DFT results

crystal  space group  case  method  remark  formation energy E$_{f}$ [eV]
S$_{4}$Se$_{4}$Sn$_{3}$W  R3m, rhombohedral  neutral vacancy on the S sublattice (next to 3 Sn), 48-atom cell, chemical potentials of the pure elements  rev-vdW-DF2  doubtful: it includes the strain energy of another functional's geometry  0.02
AuGa$_{6}$Y  P4/mmm, tetragonal  neutral vacancy on the Au sublattice, 32-atom cell, chemical potentials of the pure elements  AM05  doubtful: it includes the strain energy of another functional's geometry  0.74